RbI2 (I4/mmm); r²SCAN (remark: without LO-TO splitting); ω_max(Γ) 158 cm^-1
Zr2GaS4 (P2/m); MACE-MPA-0 (machine-learned potential); E_f -1.28 eV per atom
CsSiS3 (P-1), +1.5% uniaxial strain along [100]; r²SCAN; strain energy per atom 1.571 meV atom⁻¹; axial stress under uniaxial loading (tensile positive) 1.188 GPa
WHfVO6 (P312); PET-OMat-S (machine-learned potential) (remark: not the ground state); G_Hill 76.54 GPa; E_VRH 204.6 GPa; elastic stiffness constant C11 306.1 GPa; elastic stiffness constant C12 200.9 GPa; elastic stiffness constant C13 155.9 GPa; elastic stiffness constant C33 259.7 GPa